First-principles data

| Formula | Space group | Method | Remark | Result |
|---|---|---|---|---|
| lithium triniobate (LiNb3O8) | Cm, No. 8 | r²SCAN+D3(BJ)-ATM | doubtful: it includes the strain energy of another functional's geometry | formation energy -2.8 eV/atom |
| MgHg2SSe2 | P3m1, No. 156 | PET-OMat-S (machine-learned potential) | - | lowest optical phonon at the zone centre (negative if imaginary) -71.63 cm⁻¹ |